With rev-vdW-DF2, we obtain for MgZnSc₄O₈ in F4̄3m, No. 216 an electron effective mass m* of 0.56 m₀.
Calculations on NbVCSi in R3m, No. 160 with r2SCAN+D3(BJ) yield an average DOS within approximately ±0.2 eV of the Fermi level of 0.902 states/eV per atom and an average electron speed at the Fermi level of 3.527 10⁵ m/s.
With PET-MAD-S 1.6 (machine-learned potential), we obtain for ScTaP2 in P63/mmc a wavenumber of the lowest-lying optical phonon at the Brillouin zone centre (negative if imaginary) of 75.59 cm-1.
With GGA-PBEsol, we obtain for orthorhombic calcium chloride in Pnnm, No. 58 (+2% biaxial strain in (100), no Poisson relaxation) a total energy per atom referenced to zero strain of 4.929 meV/atom and a ⟨σ_∥⟩ (tension positive) of 1.411 GPa.
Calculations on NaLaSn2O6 in Pmm2 with MACE-MPA-0 (machine-learned potential) yield a wavenumber of the lowest-lying optical phonon at the Brillouin zone centre (negative if imaginary) of 59.33 cm-1.
With PET-OMat-S (machine-learned potential), we obtain for RhCo₆Ni₅ in P3m1, No. 156 a second-order elastic constant C44 of 73.07 GPa.
Calculations on SnSi3 in P3m1 (+0.8% uniaxial strain along [11-20]) with DFT-LDA (remark: without LO-TO splitting) yield a top zone-centre optical mode of 461 cm-1.
With MACE-MPA-0 (machine-learned potential), we obtain for NiCoSi₄ in R3̄m, No. 166 an average volume per atom of 13.1 Å^3/atom.